{"formula": "hexagonal ordered Mg0.5Zn0.5Se", "sg": "#187", "case": "+2% axial strain in the [0001] direction", "xc": "PET-MAD-S 1.6+D3(BJ) (machine-learned potential)", "elastic strain energy [meV per atom]": 1.716, "tension-positive uniaxial stress [GPa]": 1.131}